DFT results

According to r²SCAN, an O atom (bonded to 2 In, 1 Ga and 1 Zn; 2.89 Å from the defect) at interstitial H (charge -1; as H on metal; nearest metals Zn at 1.7 Å, In at 1.9 Å, Zn at 2.6 Å, Ga at 2.8 Å and Ga at 3.0 Å) in InGaZnO4 quenched into the amorphous state at 270 K ps⁻¹ (remark: not checked against measurements; a learned potential made the glass; usually not the lowest form at this charge; without the cell's charged background, about 0.2 eV higher per unit of positive charge; with the core hole its sign may differ) has an initial-state O 1s binding-energy shift (relative to its element's mean in the defect-free film) of 0.38 eV and an initial-state O 1s binding-energy shift (relative to the same atom without the defect) of -0.25 eV.